Calculated properties

crystal	theory	calculated smallest direct gap [eV]	expt.
FeSi-type osmium monosilicide	r2SCAN	0.683	band gap 0.34 eV (cubic FeSi type, 300 K)